At the HSE06 ΔSCF on r2SCAN+rVV10 geometries level, a surface O atom (bonded to Si, and to Si of the adsorbate; 0.4 Å below the adsorbate-free surface's top heavy atom) beside the adsorbed product of the step O-H* + SiH2I2 → O-SiH2I* + HI on amorphous SiO2 surface at a coverage of 4.1 OH per nm² (adsorption density 0.69 nm⁻²) (remark: its lab check passed, but had no case like this; one small patch, and a learned potential made the glass; the surface is metastable, as it has a lower form; the product may have lower forms) shows an O 1s BE (vs. E_vac of the adsorbate-free surface, one-point calibration to experiment) of 538.24 eV and a XPS chemical shift of O 1s from the substrate component of 0.07 eV.